1. adsorbed SiCl3 on Ir(111): RPBE//rev-vdW-DF2 (remark: the same calculation in rev-vdW-DF2 missed its lab check) formation energy taking HCl(g), SiH4(g) and H2(g) as reference states -2.86 eV
2. vacant O site in amorphous In–Ga oxide (In:Ga = 1:2), mean across sites, EF at CBM, reservoir ½O2: DD-PBE0 (remark: a learned potential made the glass; not checked against measurements) E_form, charge state +2 4.72 eV
3. nitrogen incorporated in place of oxygen in an amorphous oxide of In, Ga and Zn in the atomic ratio 1:2:1, O site originally coordinated by three Ga at 1.88, 1.93 and 1.98 Å, Fermi level at the CBM, relative to ½N2 and ½O2: HSE06 (relaxed in HSE06) (remark: a learned potential made the glass; not checked against measurements, and a related check on crystals missed; one site in one model; includes a lasting rearrangement of the glass) E_form, charge state -1 3.42 eV
4. atomic N adsorbed on N-terminated ε-TaN(10-11): r2SCAN+rVV10//rev-vdW-DF2 (remark: the same calculation in rev-vdW-DF2 missed its lab check) reaction energy of formation from gaseous NH3 and gaseous H2 -0.69 eV